DFT results

monoclinic V₂AgLiCs₄O₈ (Cm, No. 8), -3% [100] uniaxial strain / PBEsol / lattice parameter a: 12.00 Å / b: 6.047 Å / lattice parameter c: 8.438 Å / calculated density: 4.754 g cm⁻³ / mean nearest-neighbour distance: 2.083 Å / minimum distance from Li to its nearest neighbors: 1.932 Å
PbBi2TiO6 (Pmm2) / r²SCAN / lattice parameter a: 3.650 Å / b: 7.752 Å / lattice parameter c: 6.055 Å / calculated density: 7.454 g cm⁻³ / mean nearest-neighbour distance: 2.070 Å